{"formula": "Al3GaS6", "sg": "R3", "case": "+2.25% uniaxial strain along [0001], other dimensions held", "xc": "HSE06@PBE", "theoretical smallest direct gap [eV]": 2.738}